DFT results

LAK ΔSCF on r2SCAN geometries gives a Hf atom (bonded to 7 O at 2.16 to 2.30 Å and 1 C at 2.25 Å; bonded to the added C; 3.1 Å into the monoclinic HfO2(010) from the electrode's outer plane) at C on O's site (2.2 Å into the monoclinic HfO2(010) from the electrode's outer plane) in a stack of monoclinic HfO2(010) slab contacted on both sides by TiN(001), with a surplus of 3.7 O atoms nm⁻² (remark: atoms' shifts narrowly missed their lab check; one small model of the interface; the shift's zero is unsure by a few tenths of an eV; the frozen core made Hf's shifts 21% too large in test molecules) a core-level Hf 4f binding-energy shift (relative to the mean line 3 to 5.5 Å from the metal in the monoclinic HfO2(010) without the defect) of -0.26 eV.

r2SCAN+rVV10 gives the band of the antisymmetric Si-N stretch of NH bonded to two Si (one mode per cell) at the reacting site after the step N-H* + SiMe2(NMe2)2 → N-SiMe2(NMe2)* + HNMe2 on β-phase Si3N4 (0001) surface with areal densities of 6.0 NH2/nm² and 6.0 NH/nm² (1.5 nm² surface cell) (remark: such values missed their lab check in r2SCAN+rVV10; the product may have lower forms) a harmonic wavenumber of 986 cm-1.